Simulation summary

- TiIrRhIn [I-4m2, No. 119]: GGA-PBEsol (remark: without LO-TO splitting) highest zone-center phonon 242 cm-1
- Sr2Ni3Ag4 [Fmmm, No. 69]: MACE-MPA-0 (machine-learned potential) (remark: without LO-TO splitting) highest zone-center phonon 153 cm-1
- U2Fe2Ga [P4/mbm]: GGA-PBEsol (remark: without LO-TO splitting) highest zone-center phonon 205 cm-1
- TiIrCoPt [F-43m, No. 216]: MACE-MPA-0 (machine-learned potential) (remark: without LO-TO splitting) highest zone-center phonon 158 cm-1
- Sc6PBi5 [C2/m]: PET-MAD-S 1.6 (machine-learned potential) (remark: without LO-TO splitting) highest zone-center phonon 290 cm-1
- ScCuHfSe4 [Imma, No. 74]: MACE-MPA-0+D3(BJ) (machine-learned potential) (remark: without LO-TO splitting) highest zone-center phonon 265 cm-1
- Cs3Au2I [P4/mmm, No. 123]: DFT-LDA (remark: without LO-TO splitting) highest zone-center phonon 95 cm-1
- Y2Pt5P2 [P4/mmm]: PET-OMat-S (machine-learned potential) (remark: without LO-TO splitting) highest zone-center phonon 413 cm-1
- BaSrS2O8 [P-3m1, No. 164]: DFT-LDA (remark: without LO-TO splitting) highest zone-center phonon 1179 cm-1
- Ta2IrNi8 [C2/m]: GGA-PBEsol (remark: without LO-TO splitting) highest zone-center phonon 271 cm-1
- FePtPdCu [F-43m, No. 216]: GGA-PBEsol (remark: without LO-TO splitting) highest zone-center phonon 224 cm-1
- C10H18Br2N4S2Sn [P-1], at 3 GPa: PET-OMAD-S+D3(BJ) (machine-learned potential) (remark: without LO-TO splitting) highest zone-center phonon 3212 cm-1